Compound, Case, Method, Remark, "Segregation energy at the most stable site, relative to a substitutional site in bulk RhAl (negative = favorable segregation) [eV]"
Σ3 (112)[1-10] symmetric tilt CSL boundary in CsCl-type RhAl with Rh substituted by Sn, one impurity atom per 0.87 nm², DFT (PBEsol), not checked against measurements, -1.67